Calculated properties

[AM05] roquesite (copper indium sulfide), point defect Nb_In, 1 out of 8 (remark: doubtful: it includes the strain energy of another functional's geometry): substitution energy = 0.8 eV
[HSE06] strontium metasilicate (SrSiO3) (space group Pm-3m), point defect Mg_Sr, 1 out of 8: calculated widest gap near the Fermi level = 4.984 eV, calculated gap between filled and empty levels = 4.984 eV
[GGA-PBEsol] YB2C2 (space group I4/mcm), (1 0 1) surface, 10.6 Å thin film: density of states within about 0.2 eV of the Fermi level = 0.184 states/eV per atom
[HSE06] ordered Hg0.5Zn0.5Te (space group Pmn2_1): calculated smallest direct gap = 0.858 eV
[GGA-PBEsol] Hf4Zr2C3O2 (space group C2): density of states within about 0.4 eV of the Fermi level = 0.278 states/eV per atom, shear modulus (Hill average) = 124.0 GPa, Young's modulus (Hill average) = 309.8 GPa, energy of mixing from Zr6C3O2 and Hf6C3O2 in the C2/m structure = -2.232 meV/atom, Poisson's ratio (Hill average) = 0.250, longitudinal speed of sound in a polycrystal = 5.782 km/s
[r2SCAN+SOC] TaV5Rh2 (space group P-4m2), neutral point defect Ta_Rh, supercell of 32 atoms: density of states within about 0.4 eV of the Fermi level = 0.845 states/eV per atom
[r2SCAN+rVV10] Pt2Ni (space group I41/amd): volume = 14 Å³/atom
[r²SCAN] FrRbK2Br4 (space group P2/m): mean distance from Br to its 6 nearest neighbours = 3.459 Å
[GGA-PBEsol] cubic yttrium oxide (space group Ia-3), point defect Ce_Y (site 1 of 2), 1 out of 16: substitution energy = 1.1 eV
[PBEsol+D3] SrAu2SnS4 (space group I222): calculated smallest direct gap = 1.449 eV
[HISS+SOC] LiScPdSn (space group F-43m), (1 1 0) surface, 4.6 Å thin film: calculated band gap = 0.3 eV
[MACE-MPA-0 (machine-learned potential)] magnesium germanide (Mg2Ge) (space group P-62m), (10-10) surface, 6.2 Å thin film: surface energy = 0.7 J/m2